* dissociation of adsorbed CH<sub>2</sub>OH into adsorbed HCHO and H on Ru(10-15): harmonic transition-state theory on RPBE//rev-vdW-DF2 decadic logarithm of the forward rate coefficient in s⁻¹ at 200 °C 7.8, decadic logarithm of the forward rate coefficient in s⁻¹ at 300 °C 8.7, decadic logarithm of the forward rate coefficient in s⁻¹ at 400 °C 9.4, log10 of the backward rate constant in site⁻¹ s⁻¹ at 300 °C and unit coverages 2.8
* splitting of chemisorbed HF into fluorine and hydrogen adatoms on Mo(110) pre-covered by fluorine at 7.1 atoms/nm², 1.12 nm² of surface per periodic cell: harmonic transition-state theory on rev-vdW-DF2 (remark: this method missed its lab check on clean surfaces' barriers; the layer rearranges into a higher form than its reference, and a lower one may exist; an adsorbed state may be short-lived) decadic logarithm of the forward rate coefficient in s⁻¹ at 200 °C 9.2, decadic logarithm of the forward rate coefficient in s⁻¹ at 300 °C 9.9, decadic logarithm of the forward rate coefficient in s⁻¹ at 400 °C 10.4